Calculated properties

1. Co₂VSiGe (Cmcm, orthorhombic): HISS (remark: doubtful: it includes the strain energy of another functional's geometry) energy of mixing from Co2VSi2 and Co2VGe2 in the I4/mmm structure -92.72 meV/atom